Pb2Zr3O8 (space group C2/m, No. 12); vdW-DF3-opt1; hole mass (harmonic mean over directions): 0.799 m_e
C15 PuRh2, Ni_Rh defect, 1 out of 16; DFT-LDA; substitution energy: 0.13 eV